crystal	space group	system	functional	remark	surface energy [J/m^2]
Tl3AgTe2	P21/c	(011) surface	r2SCAN+rVV10	-	0.40
InSb3Se6	R3m	(0001) surface	r2SCAN+rVV10	-	0.16
Ge4 In1 Pd2 Y4(100)	#12	-	r²SCAN	-	1.28
Ba8 In8 O19(130)	#8	-	r²SCAN	may be polar	1.02
Mo3 Nb4 Ti1(10-17)	#166	-	PBEsol	-	2.90
Ag2 Be1 S4 Si1(121)	#82	-	r²SCAN	-	0.54
Co9 Sc2 Zr1(01-18)	#166	-	r²SCAN	-	2.23
C3 Hf8 N2(110)	#12	-	r²SCAN	-	2.35
Hg2 La5(11-1)	#15	-	r²SCAN	-	0.86
Rh2NiSn	Fm-3m	(221) surface	r²SCAN	-	1.84
Co3 Fe2 Ga1(11-21)	#164	-	r²SCAN	-	2.59
In2 Mg1 Sc5(122)	#38	-	r²SCAN	-	1.15
Al1 Hf3 N4(210)	#221	-	r²SCAN	-	1.40
Pd1 Sc4 Zn3(104)	#123	-	r²SCAN	-	1.41
Ca1 Cd2 P2(10-12)	#164	-	r²SCAN	-	0.72
half-Heusler ScNiBi(111)	-	NSP calculation	r2SCAN+rVV10	may be polar	1.73
rock-salt ScBi(100)	#225	-	PBEsol	-	0.58
Ag2 Pd5 Sb1(114)	#139	-	r²SCAN	-	1.14
ordered Ge0.1875Si0.8125(010)	#1	-	r²SCAN	-	1.53
high-temperature Ru2Ge3(113)	-	-	r²SCAN	may be polar	1.80
In1 S3 Sc6(10-2)	#11	-	r²SCAN	-	0.98
Mg1 Se3 Zn2(010)	#9	-	r²SCAN	-	0.45
Nb2 O6 Rb1 Sr1(110)	#123	-	r²SCAN	-	1.02
Hg4Te3S	P-4m2	(114) surface	r²SCAN	-	0.14